[DFT-r2SCAN] NiSi₂ (Fm3̄m, no. 225), Cr substitutional on Ni (remark: not checked against measurements): solution energy of Cr relative to bulk Cr and bulk Ni = 0.69 eV
[optB86b-vdW on r²SCAN geometries] CHf (Fm3̄m, no. 225), Cr substitutional on Hf, rich limits set by the pure elements or spontaneous vacancies, ignoring other compounds (remark: not checked against measurements): solution energy of Cr under Hf-rich conditions, relative to bulk Cr = 2.79 eV, solution energy of Cr under C-rich conditions, relative to bulk Cr = 1.37 eV
[optB86b-vdW on r²SCAN geometries] Si₂Zr (Cmcm, no. 63), W substitutional on Zr, rich limits set by the pure elements or spontaneous vacancies, ignoring other compounds (remark: not checked against measurements): solution energy of W under Zr-rich conditions, relative to bulk W = 2.80 eV, solution energy of W under Si-rich conditions, relative to bulk W = 0.79 eV
[DFT-r2SCAN] interstitially incorporated Mg in amorphous Ti₃₈B₂₅N₃₇, relaxed from the largest voids, mean over sites (remark: not checked against measurements; a learned potential made the glass): heat of solution relative to bulk Mg = -0.27 eV
[HSE06 on r²SCAN geometries] interstitial La in p-OSG (SiCOH), CH3/Si = 2/3, charge +2, Fermi level at mid-gap, mean over cells' lowest sites (remark: not checked against measurements; the glass is a bond-switching model): insertion energy relative to an isolated La atom = -3.61 eV
[r²SCAN+rVV10 on r²SCAN geometries] interstitially incorporated Ni in amorphous Y₂Si₂O₇, charge -1, Fermi level at mid-gap, mean over cells' lowest sites (remark: not checked against measurements; a learned potential made the glass): heat of solution relative to bulk Ni = 2.96 eV, insertion energy relative to an isolated Ni atom = -1.88 eV
[optB86b-vdW on r²SCAN geometries] CMo (P6̄m2, no. 187), Sn substitutional on C, rich limits set by the pure elements or spontaneous vacancies, ignoring other compounds (remark: not checked against measurements): solution energy of Sn under Mo-rich conditions, relative to bulk Sn = 7.72 eV, solution energy of Sn under C-rich conditions, relative to bulk Sn = 8.17 eV
[optB86b-vdW on r²SCAN geometries] AlCV₂ (P6₃/mmc, no. 194), Ni interstitial defect (remark: not checked against measurements): dissolution energy of Ni, referenced to bulk Ni = 1.34 eV
[PBEsol on r²SCAN geometries] Al₃Nb (I4/mmm, no. 139), Cd substitutional on Al, the lowest of the inequivalent sites (remark: not checked against measurements): solution energy of Cd relative to bulk Cd and bulk Al = 1.04 eV
[optB86b-vdW on r²SCAN geometries] PtAl2 (Fm-3m), Nb on Pt's site (remark: not checked against measurements): solution energy of Nb relative to bulk Nb and bulk Pt = 4.62 eV
[RPBE on r²SCAN geometries] B₂Nb (P6/mmm, no. 191), La substitutional on Nb (remark: not checked against measurements): solution energy of La relative to bulk La and bulk Nb = 3.68 eV
[PBEsol on r²SCAN geometries] NNb (P6̄m2, no. 187), Fe substitutional on Nb (remark: not checked against measurements): solution energy of Fe relative to bulk Fe and bulk Nb = 2.83 eV